Calculated properties

crystal	space group	system	theory	remark	result
2H-ScCuO$_{2}$	-	Ce$_\text{Sc}$ center, site fraction 1/8	HISS	-	calculated energy of the lowest unoccupied state relative to the highest occupied state 3.295 eV; total magnetic moment per cell 1 μ_B; maximum local spin moment 0.922 μ_B
tetragonal InTe	I4/mcm	Si$_\text{In}$ center (4-fold site), x_Si = 6.25%	DFT-HSE06	doubtful	calculated energy of the lowest unoccupied state relative to the highest occupied state 0.000 eV
KNaRu2O6	C2/c	-	SOGGA	not the ground state	calculated energy of the lowest unoccupied state relative to the highest occupied state 0.208 eV
cubic BaSi$_{2}$	-	Be$_\text{Si}$ center, x_Be = 6.25%	MS0	doubtful: the moment doesn't fit the electron count, so bands are partly filled on this k-mesh	calculated energy of the lowest unoccupied state relative to the highest occupied state 0.000 eV
In5AlAs2Sb4	P1	Te substituting for Sb (site 2 of 4), 1 in 12	DFT-HSE06	-	calculated energy of the lowest unoccupied state relative to the highest occupied state 0.000 eV
MgCdSi2P4	I-4	Sb substituting for Cd, 1 in 4	DFT-r2SCAN	-	calculated energy of the lowest unoccupied state relative to the highest occupied state 0.000 eV
ordered Cd$_{0.5}$Zn$_{0.5}$S$_{0.25}$Te$_{0.75}$	Amm2	Sb$_\text{Te}$ center (site 2 of 2), site fraction 1/12	PBEsol+D3(BJ)	-	calculated energy of the lowest unoccupied state relative to the highest occupied state 0.000 eV
VCo$_{3}$Se$_{4}$	P$\bar{4}$3m	-	DFT-HSE06	-	calculated energy of the lowest unoccupied state relative to the highest occupied state 0.056 eV
Si2GeSn	P1	-	DFT-r2SCAN	-	calculated energy of the lowest unoccupied state relative to the highest occupied state 0.066 eV
BaMnPtO$_{6}$	P312	v$_\text{Ba}^{0}$ center, supercell of 54 atoms	r2SCAN+rVV10	-	calculated energy of the lowest unoccupied state relative to the highest occupied state 0.000 eV
Cu2As2ClF9	P1	close pair	r2SCANh	not the ground state	calculated energy of the lowest unoccupied state relative to the highest occupied state 2.975 eV; total magnetic moment per cell 4 μ_B; maximum local spin moment 0.823 μ_B
Ag$_{2}$HgGeSe$_{2}$Te$_{2}$	C2	Zn$_\text{Ag}$ center, site fraction 1/8	DFT (LDA)	-	calculated energy of the lowest unoccupied state relative to the highest occupied state 0.000 eV
ordered In$_{0.2}$Al$_{0.8}$Sb	I$\bar{4}$m2	v$_\text{Sb}^{0}$ center (site 3 of 3), supercell of 30 atoms	DFT-PBEsol	-	calculated energy of the lowest unoccupied state relative to the highest occupied state 0.000 eV
In3Ga2AsSb4	C2	Si substituting for Ga (site 2 of 2), 1 in 6	DFT-HSE06	-	calculated energy of the lowest unoccupied state relative to the highest occupied state 0.000 eV
MgScZrIr	F-43m	-	DFT-HSE06	-	calculated energy of the lowest unoccupied state relative to the highest occupied state 0.194 eV; calculated widest gap in the density of states around E$_{F}$ 0.236 eV
Ga2Al5As2Sb5	R3m	neutral Al-on-Sb antisite (site 2 of 5), 42-atom cell	DFT-HSE06	doubtful: the moment doesn't fit the electron count, so bands are partly filled on this k-mesh	calculated energy of the lowest unoccupied state relative to the highest occupied state 0.000 eV; total magnetic moment per cell 1 μ_B; maximum local spin moment 0.126 μ_B
Te	P3$_{1}$21	Be$_\text{Te}$ center, x_Be = 11.1%	MS0	-	calculated energy of the lowest unoccupied state relative to the highest occupied state 0.000 eV
La$_{2}$YNi	Pnma	-	DFT-HSE06	-	calculated energy of the lowest unoccupied state relative to the highest occupied state 0.000 eV
ST12 Ge	-	Cd$_\text{Ge}$ center (site 1 of 2), site fraction 1/48	rVV10	-	calculated energy of the lowest unoccupied state relative to the highest occupied state 0.000 eV
YCuO$_{3}$	Pnma	Hf$_\text{Y}$ center, site fraction 1/8	DD-RSH-CAM	-	calculated energy of the lowest unoccupied state relative to the highest occupied state 0.420 eV; total magnetic moment per cell 1 μ_B; maximum local spin moment 0.676 μ_B
Si$_{6}$CGe$_{5}$	P1	v$_\text{Ge}^{0}$ center (site 3 of 3), supercell of 36 atoms	DFT-HSE06	-	calculated energy of the lowest unoccupied state relative to the highest occupied state 0.028 eV
PbCdSn2Se4	P2/m	I substituting for Se (next to 1 Cd, 2 Pb and 3 Sn), 1 in 16	DFT-HSE06	-	calculated energy of the lowest unoccupied state relative to the highest occupied state 0.000 eV
gray As	R$\bar{3}$m	+2.4% biaxial strain in the (0001) plane	WC	-	calculated energy of the lowest unoccupied state relative to the highest occupied state 0.000 eV
Mg$_{7}$PdC$_{4}$	Amm2	middle dopant pair	DFT-r2SCAN	-	calculated energy of the lowest unoccupied state relative to the highest occupied state 0.000 eV